With DFT (r2SCAN), we obtain for GaPtMg2Ba (P4/mmm, #123) a real part ε1 of the complex permittivity for 633 nm light of 9.7 and an imaginary part of the dielectric constant at a wavelength of 633 nm of 17.

Calculations on VGaO3 (P63/mmc, #194) with r2SCAN+U yield a V magnetic moment of 1.62 μ_B.

With DFT (r2SCAN), we obtain for Ga6MoTi (P4/mmm, #123) a bulk modulus of 132 GPa.

With r2SCAN+rVV10, we obtain for C13H12ClNO3S (P-1, #2) a ΔE_hull of 279 meV/atom, an E_coh per atom of 4.90 eV/atom and a ρ of 1.54 g/cm3.

Calculations on NbZrSi2 (Pmc21, #26) with DFT (r2SCAN) yield an interband imaginary permittivity ε″ at 3 eV of 14 and an interband imaginary permittivity ε″ at 5 eV of 12.

Calculations on HfNpS4 (C2/m, #12) with r2SCAN+rVV10 yield an E_form of -1.7 eV/atom.

Calculations on TiCrSi (P-62m) with DFT (r2SCAN) yield an E_form of -0.6 eV/atom.

Calculations on HfTiCu4Al2 (P4/mmm) with DFT (r2SCAN) yield a shear modulus of elasticity of 64.2 GPa, an elastic modulus (E) of 168 GPa, a Poisson's ratio of 0.31, a ρ of 7.92 g/cm3, a bulk modulus −V(∂P/∂V) of 148 GPa and an A^U of 1.3.

With r2SCAN+rVV10, we obtain for TlInSnCl6 (P312) an E_form of -1.3 eV/atom.

Calculations on PdCo2Se4 (Fd-3m, #227) with DFT (r2SCAN) yield a reflectance at a wavelength of 450 nm of 45 %, a reflectance at a wavelength of 550 nm of 51 %, a reflectance at a wavelength of 633 nm of 48 % and a reflectance at a wavelength of 650 nm of 48 %.

Calculations on IrRh3Th2Si4 (P-4m2, #115) with DFT (r2SCAN) yield a DOS(EF) (with SOC) of 0.54 per eV per atom.

Calculations on PdSrF6 (R-3, #148) with DFT (r2SCAN) yield a shear modulus of elasticity of 8.6 GPa, an elastic modulus (E) of 22.6 GPa, a Poisson's ratio of 0.31, a ρ of 4.21 g/cm3, a bulk modulus −V(∂P/∂V) of 19.0 GPa and an A^U of 24.

Calculations on Ni8BP2 (C2/m, #12) with DFT (r2SCAN) yield an interband imaginary permittivity ε″ at 3 eV of 11 and an interband imaginary permittivity ε″ at 5 eV of 8.7.

Calculations on RhCoY2 (P4/mmm, #123) with DFT (r2SCAN) yield an unscreened plasma energy of the conduction electrons of 3.53 eV, a minimum principal-axis bare plasma energy ħω_p,min of 3.27 eV, a first (lowest) plasmon energy of 10.54 eV, a solar-weighted absorptance of an optically thick sample of 46 %, a light transmittance τv of a 10 nm layer of 29 % and a hyperbolic window width of 0.00 eV.

With hybrid DFT (HSE06), we obtain for BiSrSbO6 (P-31c, #163) a computed Eg^dir of 3.42 eV, a computed Eg^SOC of 3.35 eV and a computed minimum direct band gap with spin-orbit coupling of 3.44 eV.

With DFT (r2SCAN), we obtain for Pd7Zn3 (C2/m) an interband imaginary permittivity ε″ at 3 eV of 10 and an interband imaginary permittivity ε″ at 5 eV of 5.3.